{"formula": "solid V(C13H19)2 (C13H19 has SMILES C=C(C)[CH-]C1=CCC2CC1C2(C)C)", "case": "molecules packed in space group P212121, Z(primitive) = 8", "xc": "r2SCAN+rVV10//rev-vdW-DF2", "remark": "the same calculation in rev-vdW-DF2 missed its lab check on differences between like compounds", "E_sub (no ZPE or thermal corrections) [kJ mol⁻¹]": 139.9, "ΔH_sub(298 K) estimated as ΔE_static − 2RT [kJ mol⁻¹]": 134.9}
{"formula": "tetragonal GeO2", "case": "As-H pair (As(Ge)–H(i)), charge +1, spin 1/2, about C1 symmetry, nucleus: O with 2 Ge at 1.88 to 1.89 Å and 1 As at 1.92 Å, 1.92 Å from the atom with the most spin", "xc": "PBEsol on HSE06 geometries", "remark": "this charge is never the stable one", "¹⁷O A_iso [MHz]": -105, "¹⁷O anisotropic hfi parameter (A∥ − a)/2 [MHz]": -11.5, "oxygen-17 quadrupole coupling constant (QCC) [MHz]": 7.96, "integrated spin magnetization in the atom's Voronoi volume [electrons]": 0.077}
{"formula": "reaction NiCp(NO)* → Ni(Cp)* + NO* on Al/Ni-terminated NiAl(110) precovered with 12.8 Al per nm²", "case": "surface cell area 0.94 nm²", "xc": "optB88-vdW//rev-vdW-DF2", "remark": "the same calculation in rev-vdW-DF2 missed its lab check on clean surfaces' barriers; the surface itself rearranges", "activation energy (E_a) relative to the adsorbed reactant state [eV]": 0.73, "saddle-point energy with respect to the gaseous reactant [eV]": -2.84}
{"formula": "Si(100)-(2×1), with one H on each dimer atom, then modified (added HCl: 3.4 per nm²)", "case": "recoil ejection of H from the surface, kick along the outward normal to the H atom, which has 1 H-Si bond to the surface and lies 2.10 Å below the highest atom, 1.18 nm² cell at 0 K, one trajectory after a recoil of 3.711 eV", "xc": "r2SCAN molecular dynamics", "E_kin,⊥ of the H atom at 2.14 fs [eV]": 2.59, "E_kin,⊥ of the H atom at 4.96 fs [eV]": 1.14, "E_kin,⊥ of the H atom at 9.23 fs [eV]": 0.49, "E_kin,⊥ of the H atom at 15.25 fs [eV]": 0.25, "E_kin,⊥ of the H atom at 22.88 fs [eV]": 0.16, "E_kin,⊥ of the H atom at 33.13 fs [eV]": 0.12}
{"formula": "α-cristobalite SiO2(101) with 4.9 single silanols per nm²", "case": "band of the Hf-O stretch of O bonded to Hf and Zn (mixed with the motion of the slab's own bonds; one mode per cell) at the reacting site after the step Zn-O-H* + Hf(NMe2)4 → Zn-O-Hf(NMe2)3* + HNMe2 (earlier: ZnMe2 binds at O-H and loses Me as CH4, then H2O replaces the grafted group's Me with OH, releasing CH4), 1.6 nm² cell", "xc": "rev-vdW-DF2", "remark": "the product may have lower forms", "⟨d⟩ of the stretching bonds [Å]": 1.907}
{"formula": "gaseous Te(NH2)", "case": "name: amidotellurium", "xc": "binary-encounter-Bethe (BEB) theory on Hartree-Fock orbitals with an ωB97M-V threshold", "remark": "this method missed its lab check", "peak electron-impact total ionization cross section (TICS) [Å²]": 7.99}
{"formula": "Al-site Mg near the a-Al2O3/a-InGaZnO4 interface", "case": "at a depth of 0.5 Å in amorphous Al2O3 from interface 2, 4-fold coordinated by O", "xc": "HISS", "remark": "one site in one model; involves a charge at which the stack's own anions bond to each other; not converged with the cell's size; the same calculation in HSE06 missed its lab check", "effective correlation energy U for defect charge q = 0 [eV]": -0.29}
{"formula": "elementary step CH3CHCHC* → CH2CHCHC* + H* on the Al/Cu-terminated η2-CuAl(001) surface, with cell axes ordered b < c < a", "xc": "RPBE//rev-vdW-DF2", "remark": "not checked against measurements", "energy change of the surface reaction, each species adsorbed on its own [eV]": 0.04}